Formula & Symmetry & Case & Functional & Remark & Highest Γ-point phonon frequency [1/cm] \\
\hline
Al3NAs2 & I-4m2 & - & PBE & without LO-TO splitting & 481 \\
1T-HfSe2 & P-3m1 & +0.75% shear strain between [11-20] and [0001] & PBE+D3(BJ) & without LO-TO splitting & 219 \\